DFT results

Q: What does rev-vdW-DF2 give for the band of the O-H stretch of weakly hydrogen-bonded OH bonded to Si (one mode per cell) at the reacting site before the step O-HfCl3* + H2S → O-HfCl2(SH)* + HCl (earlier: HfCl4 binds at O-H and loses Cl as HCl) on hydroxylated α-cristobalite SiO₂(101) (single silanols, 4.9 OH/nm²) (cell area 1.6 nm²)?
A: The mean length of the stretching bonds is 0.981 Å.